P-doped amorphous SiO2 (PSG) with eight Si atoms for every P atom (simulation cell Si32P4O74), reaction P=O + HCl → P(Cl)-OH of one molecule with one P=O bond, at one 1.45 Å bond picked as typical, with the attacked P bonded to O at 1.45, O at 1.57, O at 1.58 and O at 1.58 Å, and the double bond's O to 1 P, in the product; r2SCAN+rVV10 (remark: the glass is a bond-switching model); distance between the attacked P and the O of the double bond 1.62 angstrom; distance between the attacked P and the Cl of the molecule 2.06 angstrom; distance between the Cl of the molecule and the transferred H 2.36 angstrom; interatomic distance of the transferred H from the double-bond O 0.98 angstrom